Calculated properties

crystal	space group	theory	formation energy per atom [eV per atom]
Y2S2Te	I41md	revTPSS	-1.5